1. Cu3Al2GaS6 (C2/m): DFT-PBEsol polycrystalline transverse sound velocity 2.484 km s⁻¹, Debye temperature derived from elastic moduli 315.3 K
2. Zn2GeSeS3 (Cm): DFT-PBEsol polycrystalline transverse sound velocity 2.465 km s⁻¹, Debye temperature derived from elastic moduli 293.5 K
3. RbCl (rubidium chloride) (R3m): DFT-r2SCAN polycrystalline transverse sound velocity 1.659 km s⁻¹, Debye temperature derived from elastic moduli 167.0 K; vs experimental value: RbCl (Fm-3m): Debye temperature = 165 K; RbCl (NaCl structure, Fm-3m): transverse speed of sound = 1.657 km/s (polycrystal, derived from elastic constants and density, VRH average)
4. TiCuAg (P6_3/mmc): EAM (force field) polycrystalline transverse sound velocity 1.908 km s⁻¹, Debye temperature derived from elastic moduli 254.2 K